First-principles data

* NbP (I4<sub>1</sub>md, no. 109), cleavage along the (001) plane, isostructural with NbAs, split between atomic planes initially 1.91 Å apart, exposing Nb on one face and P on the opposite face: r²SCAN (remark: r2SCAN probably overstates the clean faces' magnetism) rigid-body separation energy E<sub>sep</sub> at a crack opening of 0.15 Å 0.138 J m⁻², rigid-body separation energy E<sub>sep</sub> at a crack opening of 0.3 Å 0.482 J m⁻², rigid-body separation energy E<sub>sep</sub> at a crack opening of 0.45 Å 0.937 J m⁻², rigid-body separation energy E<sub>sep</sub> at a crack opening of 0.6 Å 1.431 J m⁻², rigid-body separation energy E<sub>sep</sub> at a crack opening of 0.8 Å 2.080 J m⁻², rigid-body separation energy E<sub>sep</sub> at a crack opening of 1.05 Å 2.805 J m⁻²
* AlN (P63mc), cleavage through a sheet of Sn on Al sites in the (10-10) plane, wurtzite structure, 1.62 Sn per nm² or 1 per 4 primitive cells of the plane, neutral cell, cut between atomic planes 1.79 Å apart, with Al and N outermost on both sides: r²SCAN rigid-body separation energy E<sub>sep</sub> at a crack opening of 0.25 Å 0.515 J m⁻², rigid-body separation energy E<sub>sep</sub> at a crack opening of 0.45 Å 1.262 J m⁻², rigid-body separation energy E<sub>sep</sub> at a crack opening of 0.65 Å 2.029 J m⁻², rigid-body separation energy E<sub>sep</sub> at a crack opening of 0.9 Å 2.878 J m⁻², rigid-body separation energy E<sub>sep</sub> at a crack opening of 1.4 Å 4.052 J m⁻², rigid-body separation energy E<sub>sep</sub> at a crack opening of 2.2 Å 4.856 J m⁻²
* GaN (P6<sub>3</sub>mc, no. 186), (10-10) cleavage with O occupying interstitial sites on the fracture plane, wurtzite phase, O areal density 1.51 nm⁻², i.e. 1 per 4 in-plane primitive cells, no net charge, cleavage between atomic layers separated by 1.84 Å, mixed Ga/N termination on each side: r²SCAN energy per unit area to pull the two halves far apart without relaxation 4.407 J m⁻²
* Cu (Fm-3m, no. 225), (100) cleavage with O occupying interstitial sites on the fracture plane, oxygen sheet concentration 3.92/nm², equivalent to 1 in every 4 primitive planar cells, neutral supercell, split at an interlayer distance of 1.79 Å: r²SCAN rigid-body separation energy E<sub>sep</sub> at a crack opening of 2.2 Å 2.229 J m⁻², energy per unit area to pull the two halves far apart without relaxation 2.454 J m⁻²
* Pd2Al3 (P-3m1), cleavage on the (11-20) plane, D513 structure, cut between atomic planes 2.11 Å apart, with Pd and Al outermost on both sides: r²SCAN rigid-body separation energy E<sub>sep</sub> at a crack opening of 1.4 Å 2.252 J m⁻², rigid-body separation energy E<sub>sep</sub> at a crack opening of 1.9 Å 2.711 J m⁻², rigid-body separation energy E<sub>sep</sub> at a crack opening of 2.6 Å 2.986 J m⁻², rigid-body separation energy E<sub>sep</sub> at a crack opening of 3.6 Å 3.089 J m⁻², energy per unit area to pull the two halves far apart without relaxation 3.110 J m⁻²
* Ir (Fm-3m, no. 225), decohesion at a (111) layer of beryllium atoms substituting for iridium, beryllium sheet concentration 3.91/nm², equivalent to 1 in every 4 primitive planar cells, neutral supercell, split at an interlayer distance of 2.22 Å: r²SCAN rigid-body separation energy E<sub>sep</sub> at a crack opening of 0.25 Å 0.542 J m⁻², rigid-body separation energy E<sub>sep</sub> at a crack opening of 0.45 Å 1.344 J m⁻², rigid-body separation energy E<sub>sep</sub> at a crack opening of 0.65 Å 2.169 J m⁻², rigid-body separation energy E<sub>sep</sub> at a crack opening of 0.9 Å 3.056 J m⁻², rigid-body separation energy E<sub>sep</sub> at a crack opening of 1.4 Å 4.227 J m⁻², rigid-body separation energy E<sub>sep</sub> at a crack opening of 2.2 Å 4.983 J m⁻²
* TaSi<sub>2</sub> (P6<sub>2</sub>22, no. 180), cleavage along the (0001) plane, C40 phase, cleavage at an interlayer spacing of 2.19 Å, mixed Ta/Si termination on both faces: r²SCAN rigid-body separation energy E<sub>sep</sub> at a crack opening of 1.05 Å 3.348 J m⁻², rigid-body separation energy E<sub>sep</sub> at a crack opening of 1.4 Å 4.194 J m⁻², rigid-body separation energy E<sub>sep</sub> at a crack opening of 1.9 Å 4.835 J m⁻², rigid-body separation energy E<sub>sep</sub> at a crack opening of 2.6 Å 5.127 J m⁻², rigid-body separation energy E<sub>sep</sub> at a crack opening of 3.6 Å 5.243 J m⁻², energy per unit area to pull the two halves far apart without relaxation 5.286 J m⁻²
* BeO (P63mc), cleavage on the (0001) plane, wurtzite structure, cut between atomic planes 1.65 Å apart, with Be outermost on one side and O on the other: r²SCAN rigid-body separation energy E<sub>sep</sub> at a crack opening of 1.4 Å 6.687 J m⁻², rigid-body separation energy E<sub>sep</sub> at a crack opening of 1.9 Å 8.295 J m⁻², rigid-body separation energy E<sub>sep</sub> at a crack opening of 2.6 Å 9.213 J m⁻², rigid-body separation energy E<sub>sep</sub> at a crack opening of 3.6 Å 9.537 J m⁻²